Cu2TiGa [Fm-3m] was studied in r2SCAN, where its enthalpy of formation equals -0.27 eV per atom. Within r2SCAN, CaAgGa2 [Pnma] is found to have an enthalpy of formation of -0.45 eV per atom. Within r2SCAN, YSc2AgN [P4/mmm] is found to have an enthalpy of formation of -0.95 eV per atom. Within r2SCAN+rVV10, Cs2TiI4Cl2 [C2/m] is found to have an enthalpy of formation of -1.60 eV per atom. LaAgW2O8 [C2/m] was studied in r2SCAN, where its enthalpy of formation equals -2.46 eV per atom. HgCd3As2Br2 [Pmma] was studied in r2SCAN+rVV10, where its enthalpy of formation equals -0.45 eV per atom. Y3Te2Se2 [C2/m] was studied in r2SCAN+rVV10, where its enthalpy of formation equals -1.93 eV per atom. Within r2SCAN, Y2Ni5Si4 [Fmmm] is found to have an enthalpy of formation of -0.72 eV per atom. Ba8Ag2Si [Cm] was studied in r2SCAN, where its enthalpy of formation equals -0.14 eV per atom. Within r2SCAN, FeTa2Se4 [C2/m] is found to have an enthalpy of formation of -0.73 eV per atom. As measured, HfBr4 (Pa-3) has a formation enthalpy of -767.3 kJ/mol (298.15 K). Within r2SCAN+rVV10, HfBr4 [P2/c] is found to have an enthalpy of formation of -1.57 eV per atom. SrRu2GeAs [I4mm] was studied in r2SCAN, where its enthalpy of formation equals -0.67 eV per atom. Ca2Pd6Ge [P-3m1] was studied in r2SCAN, where its enthalpy of formation equals -0.65 eV per atom. Within r2SCAN+rVV10, C14H26MgO20S2 [P-1] is found to have an enthalpy of formation of -0.87 eV per atom. Within r2SCAN, rhombohedral Gd2Co7 is found to have an enthalpy of formation of -0.08 eV per atom. Within r2SCAN+rVV10, C9H24Ga2N2 [P2/c] is found to have an enthalpy of formation of -0.13 eV per atom. La2AgMnSe5 [Cmcm] was studied in r2SCAN, where its enthalpy of formation equals -1.49 eV per atom. Within r2SCAN, MnPd4Al3 [R-3m] is found to have an enthalpy of formation of -0.81 eV per atom. Ag2Au3Zn6 [Cmmm] was studied in r2SCAN, where its enthalpy of formation equals -0.07 eV per atom. Within r2SCAN, Sr2Co2CP2 [C2/m] is found to have an enthalpy of formation of -0.62 eV per atom. Ni5PdPt6 [Cmmm] was studied in r2SCAN, where its enthalpy of formation equals -0.11 eV per atom. Sc5Sb [P-62m] was studied in r2SCAN, where its enthalpy of formation equals -0.33 eV per atom. Within r2SCAN, YFe4Ge6 [I-42m] is found to have an enthalpy of formation of -0.12 eV per atom. Within r2SCAN, Ti2PtIn [P4/mmm] is found to have an enthalpy of formation of -0.61 eV per atom. Y2ZrCu4Si4 [Immm] was studied in r2SCAN, where its enthalpy of formation equals -0.64 eV per atom. CrCoAl12 [Amm2] was studied in r2SCAN, where its enthalpy of formation equals -0.12 eV per atom. Mg2GaAl3 [R-3m] was studied in r2SCAN, where its enthalpy of formation equals -0.03 eV per atom. Within r2SCAN, TbNi4Au [F-43m] is found to have an enthalpy of formation of -0.36 eV per atom. Within r2SCAN, Mg4Pd5Au4 [I4/m] is found to have an enthalpy of formation of -0.53 eV per atom. Within r2SCAN, Sr2YAg5S6 [C2/m] is found to have an enthalpy of formation of -1.22 eV per atom. C16H14N4OS [P-1] was studied in r2SCAN+rVV10, where its enthalpy of formation equals 0.00 eV per atom. Within r2SCAN, Sr2AgIn2 [C2/m] is found to have an enthalpy of formation of -0.47 eV per atom.